Compound  Space group  Method  Result
triclinic MnPt(CN)3  P-1  r2SCAN  net spin moment 0.00 Bohr magnetons per atom
tetragonal KAlTe2  I4/mcm  r2SCAN+rVV10  volume 31.7 Å^3/atom